Computed values

ZnTe (F-43m) with Al on 1.56% of the Zn sites (2.8×10²⁰ cm⁻³), periodic array of neutral dopants, at the undoped r2SCAN+rVV10 lattice, no spin-orbit coupling
functional: r2SCAN meta-GGA
remark: not checked against measurements
zone-folding-corrected Fermi velocity ratio v_F(doped)/v_F(undoped band): 0.99
spectral weight of the unfolded band at the Fermi surface: 97 %
fraction of the band's weight on aluminum at the Fermi surface: 3.3 %
band weight on replaced host atom (undoped, at FS): 0.8 %

single Ca atom on free-standing monolayer 1H-WS2 with one S of the top layer substituted by O, where the adatom comes to rest after approaching the upper face
functional: r2SCAN+rVV10
remark: this method missed its lab check
vertical displacement from the sheet midplane, upward positive: 3.10 Å

monoclinic hafnium oxide [P21/c], nearest-neighbor Ta_Hf–Y_Hf pair, ground-state structure at each charge state q
functional: HSE06 hybrid DFT
remark: the supercell may bias an open shell's anisotropy; not checked against measurements
gradient of formation energy against tensile biaxial strain, (001) plane, charge +1, p-type limit (E_F at VBM): -56 meV/%
strain sensitivity of the charged-state formation energy at the VBM, q = +1, uniaxial tensile stress along [100], signed per unit tensile strain: -12 meV/%

TaN [P-62m], Bi migration by the vacancy mechanism, on Ta's site, paired with a vacancy of Ta
functional: RPBE on r2SCAN geometries
remark: not checked against measurements; may not be converged with the cell's size
solute–vacancy binding energy (positive = attractive): 0.08 eV

adsorbate-free Co(0001) surface, ordered monolayer of the thiol C18H38S (R-SH → RS* + ½ H2, R = octadecyl), grafting density 4.76 molecules/nm², 1 per simulation cell
functional: rev-vdW-DF2
remark: not checked against measurements; uncertain by about 0.2 μB
change in spin moment of the ferromagnetic slab upon adsorption: -0.7 μB per molecule

Si3H8* → SiH3SiH2* + SiH3* on F-precovered, Si-terminated Mo3Si(110) (14.8 F/nm²), simulation cell of 1.35 nm² in the surface plane
functional: harmonic transition-state theory on RPBE//rev-vdW-DF2
remark: the layer has a lower arrangement that the search missed; the surface itself rearranges; counts from the reactant's rearranged layer; the top may be too high, as its layer is in a higher form than the reactant's; may include a further rebuilding of the surface; the barrier may be too low, as DFT didn't follow the whole path; an earlier saddle may be higher
log10 γ (reaction probability per gas-phase collision with the surface, no blocking by the layer, 300 °C): -47.9

Ge(001)-(2×1), bare except at the reaction site, reaction SbH2* → SbH* + H* (decomposition of an adsorbed fragment; the group's H moves to a surface Ge atom that is bonded to its site, and its Sb atom bonds to a surface Ge atom that is bonded to its site) at neighbouring atoms of two dimers in one row (Ge-SbH2 and Ge-H), 2.56 nm² slab cell
functional: HSE06-D3(BJ)//r2SCAN+rVV10
remark: r2SCAN+rVV10 missed its lab check on barriers; a state with two lone dangling bonds may have a lower, spin-polarized form
ΔE‡ (largest minimum-to-saddle-point energy rise): 0.24 eV
reverse activation barrier, largest minimum-to-saddle rise: 0.56 eV

bare amorphous Al2O3, surface O atom (bonded to 2 Al; 2.8 Å below the adsorbate-free surface's top heavy atom) beside reacted acetylacetone (enol) (split into C5H7O2 (on Al) and H (on O)), coverage 0.90 per nm²
functional: HSE06 ΔSCF on r2SCAN+rVV10 geometries
remark: one small patch, and a learned potential made the glass; other products may be lower
binding energy E_b of the oxygen 1s level with respect to the vacuum level of the surface without adsorbates (calibrated to one measured line): 536.10 eV
oxygen 1s core-electron binding energy shift (ΔCEBE) from the same level in the substrate: -0.73 eV